crystal	space group	method	plasma frequency [eV]	rms Fermi velocity [×10⁵ m/s]	resistivity times mean free path [×10⁻¹⁶ Ω m²]	lowest plasma frequency [eV]	highest plasma frequency [eV]	resistivity times mean free path along best axis [×10⁻¹⁶ Ω m²]
Al₅Ir₂Sr	No. 71	r2SCAN meta-GGA	4.66	6.20	14.4	4.05	5.61	10.2
Sn₄PtY₂	No. 38	r2SCAN meta-GGA	3.70	6.75	26.0	2.47	4.20	20.4